{"compound": "ZrTi2Pd4Sb4", "space_group": "Pm", "method": "r2SCAN", "mean Bader basin volume (Zr) [Å³]": 15.1, "mean Bader basin volume (Ti) [Å³]": 11.9, "mean Bader basin volume (Pd) [Å³]": 19.7, "mean Bader basin volume (Sb) [Å³]": 25.5}
{"compound": "In3Sc2Ca", "space_group": "P4/mmm, No. 123", "method": "r2SCAN", "mean Bader basin volume (Ca) [Å³]": 15.3, "mean Bader basin volume (Sc) [Å³]": 13.6, "mean Bader basin volume (In) [Å³]": 34.2}
{"compound": "CuGaTe2", "space_group": "R3m", "method": "r2SCAN+rVV10", "mean Bader basin volume (Cu) [Å³]": 16.8, "mean Bader basin volume (Ga) [Å³]": 18.9, "mean Bader basin volume (Te) [Å³]": 36.3}
{"compound": "Cu3MgCa3", "space_group": "Cmcm, No. 63", "method": "r2SCAN", "mean Bader basin volume (Ca) [Å³]": 16.1, "mean Bader basin volume (Mg) [Å³]": 15.0, "mean Bader basin volume (Cu) [Å³]": 32.9}
{"compound": "ScHf4In5", "space_group": "P4/mmm", "method": "r2SCAN", "mean Bader basin volume (Sc) [Å³]": 13.8, "mean Bader basin volume (Hf) [Å³]": 18.6, "mean Bader basin volume (In) [Å³]": 25.3}
{"compound": "AuSc3CN", "space_group": "P-3m1, No. 164", "method": "r2SCAN", "mean Bader basin volume (Sc) [Å³]": 9.9, "mean Bader basin volume (Au) [Å³]": 27.4, "mean Bader basin volume (C) [Å³]": 17.1, "mean Bader basin volume (N) [Å³]": 15.1}
{"compound": "PrTeCl", "space_group": "P4/nmm, No. 129", "method": "r2SCAN+rVV10", "mean Bader basin volume (Pr) [Å³]": 20.3, "mean Bader basin volume (Te) [Å³]": 39.2, "mean Bader basin volume (Cl) [Å³]": 23.3}
{"compound": "NiPd5Se8", "space_group": "F-43m", "method": "r2SCAN", "mean Bader basin volume (Ni) [Å³]": 15.1, "mean Bader basin volume (Pd) [Å³]": 16.9, "mean Bader basin volume (Se) [Å³]": 23.1}
{"compound": "Rh2Ni4Y", "space_group": "I4/mmm, No. 139", "method": "r2SCAN", "mean Bader basin volume (Y) [Å³]": 13.6, "mean Bader basin volume (Ni) [Å³]": 12.5, "mean Bader basin volume (Rh) [Å³]": 16.0}
{"compound": "GeAs4Se8", "space_group": "F-43m", "method": "r2SCAN+rVV10", "mean Bader basin volume (Ge) [Å³]": 16.5, "mean Bader basin volume (As) [Å³]": 17.6, "mean Bader basin volume (Se) [Å³]": 30.4}
{"compound": "AuSr4O6", "space_group": "R-3c, No. 167", "method": "r2SCAN", "mean Bader basin volume (Sr) [Å³]": 16.6, "mean Bader basin volume (Au) [Å³]": 13.3, "mean Bader basin volume (O) [Å³]": 14.7}
{"compound": "BaMgSbF", "space_group": "P4/nmm", "method": "r2SCAN+rVV10", "mean Bader basin volume (Ba) [Å³]": 26.2, "mean Bader basin volume (Mg) [Å³]": 7.3, "mean Bader basin volume (Sb) [Å³]": 53.8, "mean Bader basin volume (F) [Å³]": 15.2}